At the DFT-r2SCAN level, K3WN3 (Cmcm, orthorhombic) shows a dNN(W–N) of 1.82 Å and a dNN(K–N) of 2.75 Å.